First-principles data

| crystal | case | method | remark | longest Co-C bond length in the adsorbate [Å] | maximum C-C bond length within the adsorbate [Å] | longest Co-N bond length in the adsorbate [Å] | longest C-N bond length in the adsorbate [Å] |
|---|---|---|---|---|---|---|---|
| Co(iPr-amd)2 adsorbed on Co/Si-terminated CoSi(100) precovered with 5.1 Cl per nm² | 1.56 nm² cell, iPr-amd: N,N'-diisopropylacetamidinate | rev-vdW-DF2 | includes a transfer of charge that depends on the cell, and is probably overstated | 2.36 | 1.53 | 1.91 | 1.46 |